Simulation summary

Formula, Symmetry, System, Functional, Result
monoclinic SiSeS, P2_1/c, -, Boltzmann equation in r²SCAN+D4, "fraction of the phonon thermal conductivity carried by interband tunneling at 300 K (r2SCAN BTE) 2.00 %; κl,avg (300 K, phonon BTE, r2SCAN) 3.23 W/m-K; mean fractional phonon linewidth ⟨Γ/ω⟩ at T = 300 K from vdW-corrected r²SCAN 1.0 %; smallest eigenvalue of the κL tensor at 300 K (r2SCAN-BTE) 0.76 W/m-K; lattice thermal conductivity anisotropy κ_max/κ_min at 300 K (dispersion-corrected r2SCAN) 7.9"
orthorhombic Nb2Li4O5, Cmmm, (100) surface plane, r2SCAN, electron work function 1.64 eV
orthorhombic indium molybdate, Pbcn, (100) surface plane, r2SCAN, surface energy γ 0.41 J m⁻²
tetradymite-type Sb2Te2S, -, "temperature: 600, bands: hse06, carriers: electrons, doping: 19", perturbation theory (r²SCAN), high-frequency dielectric constant used as input to AMSET 21.1